{"compound": "ErCu(TeO3)2Cl", "space_group": "#14", "method": "r2SCAN meta-GGA", "electron mass (at 3° from a) [m_e]": 36}
{"compound": "C16H4N2S2F6", "space_group": "#2", "method": "r2SCAN+rVV10", "electron mass (at 13° from a) [m_e]": 9.3, "electron mass (at 13° from the normal to the ac plane) [m_e]": 15}
{"compound": "SrTe2O5", "space_group": "P21/c", "method": "r2SCAN meta-GGA", "electron mass (at 9° from [101]) [m_e]": 0.68, "electron mass (along b) [m_e]": 0.90, "electron mass (at 4° from [10−1]) [m_e]": 2.8}
{"compound": "C5H6OS2", "space_group": "#14", "method": "r2SCAN+rVV10", "electron mass (along b) [m_e]": 2.1, "electron mass (along a) [m_e]": 2.2, "electron mass (along c) [m_e]": 15}
{"compound": "C17H15N3O3", "space_group": "#9", "method": "r2SCAN+rVV10", "electron mass (along a) [m_e]": 3.4, "electron mass (along b) [m_e]": 5.7}
{"compound": "LiCe2Br6", "space_group": "#12", "method": "r2SCAN+rVV10", "electron mass (along b) [m_e]": 9.8}
{"compound": "Cs2PbCd2S4", "space_group": "#12", "method": "r2SCAN+rVV10", "electron mass (at 4° from a) [m_e]": 0.39, "electron mass (along b) [m_e]": 0.42, "electron mass (at 4° from the normal to the ab plane) [m_e]": 1.9}
{"compound": "OsC4O4Cl2", "space_group": "#15", "method": "r2SCAN+rVV10", "electron mass (at 3° from a) [m_e]": 1.2, "electron mass (at 3° from the normal to the ab plane) [m_e]": 3.4, "electron mass (along b) [m_e]": 15}
{"compound": "monoclinic VO2", "space_group": "#14", "method": "r2SCAN+U", "electron mass (along b) [m_e]": 0.78, "electron mass (at 2° from a) [m_e]": 1.2, "electron mass (at 2° from the normal to the ab plane) [m_e]": 2.2}
{"compound": "LaAuSe2", "space_group": "Pbcm", "method": "r2SCAN+rVV10", "electron mass (along c) [m_e]": 0.17, "electron mass (along b) [m_e]": 0.40, "electron mass (along a) [m_e]": 1.2}
{"compound": "Mn9Te8", "space_group": "#1", "method": "r2SCAN+rVV10", "electron mass (at 3° from c) [m_e]": 0.47, "electron mass (at 20° from [1−10]) [m_e]": 4.1, "electron mass (at 23° from the normal to the bc plane) [m_e]": 4.6}
{"compound": "In3ZrCl7", "space_group": "#8", "method": "r2SCAN+rVV10", "electron mass (at 13° from c) [m_e]": 1.5, "electron mass (along b) [m_e]": 3.6, "electron mass (at 13° from the normal to the bc plane) [m_e]": 6.0}
{"compound": "NaBiCd2O4", "space_group": "#119", "method": "r2SCAN meta-GGA", "electron mass (in the ab plane) [m_e]": 0.20, "electron mass (along c) [m_e]": 0.69}
{"compound": "Li2WSi2O7", "space_group": "#2", "method": "r2SCAN+U", "electron mass (at 22° from the normal to the bc plane) [m_e]": 22}
{"compound": "BaMn6O12", "space_group": "#12", "method": "r2SCAN+U", "electron mass (along b) [m_e]": 4.3, "electron mass (along a) [m_e]": 9.7, "electron mass (normal to the ab plane) [m_e]": 39}
{"compound": "C12H12N2O8S", "space_group": "#2", "method": "r2SCAN+rVV10", "electron mass (at 10° from the normal to the ab plane) [m_e]": 3.1, "electron mass (at 8° from b) [m_e]": 4.6}
{"compound": "KIn(BF4)2", "space_group": "#147", "method": "r2SCAN meta-GGA", "electron mass (in the ab plane) [m_e]": 0.97, "electron mass (along c) [m_e]": 0.78}
{"compound": "C10H3Br2Cl2IN2", "space_group": "#1", "method": "r2SCAN+rVV10", "electron mass (at 9° from the normal to the ab plane) [m_e]": 10, "electron mass (at 13° from [1−10]) [m_e]": 13, "electron mass (at 10° from [110]) [m_e]": 17}
{"compound": "C12H10O4S2", "space_group": "#2", "method": "r2SCAN+rVV10", "electron mass (at 8° from b) [m_e]": 1.8, "electron mass (at 6° from c) [m_e]": 6.2, "electron mass (at 6° from the normal to the bc plane) [m_e]": 9.4}
{"compound": "Co5RhO8", "space_group": "#166", "method": "r2SCAN+U", "electron mass (in the ab plane) [m_e]": 0.99, "electron mass (along c) [m_e]": 1.1}
{"compound": "CoMn2O6", "space_group": "#162", "method": "r2SCAN+U+rVV10", "electron mass (in the ab plane) [m_e]": 1.7, "electron mass (along c) [m_e]": 1.4}
{"compound": "K3Au3Bi2", "space_group": "#166", "method": "r2SCAN+rVV10", "electron mass (in the ab plane) [m_e]": 0.12, "electron mass (along c) [m_e]": 6.2}
{"compound": "Sr4PS2Cl", "space_group": "I4/mmm", "method": "r2SCAN+rVV10", "electron mass (in the ab plane) [m_e]": 0.37, "electron mass (along c) [m_e]": 0.53}
{"compound": "Na5AlS4", "space_group": "#11", "method": "r2SCAN meta-GGA", "electron mass (along b) [m_e]": 0.31, "electron mass (at 10° from c) [m_e]": 0.32, "electron mass (at 10° from the normal to the bc plane) [m_e]": 0.36}
{"compound": "YBrF2", "space_group": "#166", "method": "r2SCAN+rVV10", "electron mass (in the ab plane) [m_e]": 1.6, "electron mass (along c) [m_e]": 6.5}
{"compound": "FeVO4-IV", "method": "r2SCAN+U", "electron mass (at 4° from the normal to the ab plane) [m_e]": 2.0, "electron mass (along b) [m_e]": 5.9, "electron mass (at 4° from a) [m_e]": 12}
{"compound": "CsCdScF6", "space_group": "Imma", "method": "r2SCAN meta-GGA", "electron mass (along a) [m_e]": 0.57, "electron mass (along c) [m_e]": 0.63, "electron mass (along b) [m_e]": 0.70}
{"compound": "NdPS4", "space_group": "#142", "method": "r2SCAN meta-GGA", "electron mass (in the ab plane) [m_e]": 2.5, "electron mass (along c) [m_e]": 1.7}
{"compound": "CoGa2Se4", "space_group": "#82", "method": "r2SCAN meta-GGA", "electron mass (in the ab plane) [m_e]": 2.6, "electron mass (along c) [m_e]": 4.5}
{"compound": "Ag2CoScF7", "space_group": "#74", "method": "r2SCAN+U", "electron mass (along a) [m_e]": 0.60, "electron mass (along b) [m_e]": 0.62, "electron mass (along c) [m_e]": 0.62}
{"compound": "CuPtGaO4", "space_group": "#74", "method": "r2SCAN meta-GGA", "electron mass (along a) [m_e]": 0.53, "electron mass (along c) [m_e]": 0.62, "electron mass (along b) [m_e]": 0.93}
{"compound": "Li3Mn2US6", "space_group": "#12", "method": "r2SCAN meta-GGA", "electron mass (along b) [m_e]": 9.2, "electron mass (along a) [m_e]": 9.8}